crystal & symmetry & case & functional & remark & result & experimental value \\
\hline
Pd2AgSn2 (11-20) & #156 & 8.9 Å thick layer & GGA-PBEsol & - & ⟨d_NN⟩ 2.679 angstrom; extent of the slab's atomic coordinates along the surface normal 6.915 angstrom; smallest interatomic separation 2.596 angstrom & - \\
wurtzite gallium monoarsenide (11-20) & - & 8.0 Å thick layer & DFT-LDA & doubtful: it includes the strain energy of another functional's geometry & surface energy γ 0.7 J m-2 & GaAs (F-43m): surface energy = 0.76 J/m² ((110) face, fracture surface energy) \\